Computed values

Crystal & Symmetry & Case & Method & Theoretical largest energy gap near the Fermi level [eV] & Theoretical energy separation between the highest filled and lowest empty states [eV] \\
\hline
CaGaGeH & No. 156 & tin dopant on a gallium site, sublattice concentration 1/9 & DFT (PBEsol) & 0.336 & 0.000 \\